According to hybrid DFT (HSE06), tetragonal TaAg2Al3 (P4mm) (remark: doubtful: it includes the strain energy of another functional's geometry) has an energy of formation of -0.01 eV/atom.
According to DFT (r2SCAN), monoclinic Al3GaGeO8 (Cm) has an energy of formation of -2.72 eV/atom.
According to DFT (r2SCAN), rhombohedral HfTiBS (R3m) has an energy of formation of -1.21 eV/atom.
According to vdW-DF, tetragonal LaGa4 (I4/mmm) has an energy of formation of -0.43 eV/atom.
At the DFT (LDA) level, tetragonal Rb2GeF2Cl4 (I4/mmm) (remark: doubtful: it includes the strain energy of another functional's geometry) shows an energy of formation of -2.02 eV/atom.
At the rSCAN level, orthorhombic HgMg3S2Se2 (Pmm2) shows an energy of formation of -1.22 eV/atom.
According to OFR2, tetragonal Yb2ScInO (P4/mmm) has an energy of formation of -1.67 eV/atom.
According to optB88-vdW, orthorhombic MoRh2 (Cmcm) has an energy of formation of -0.23 eV/atom.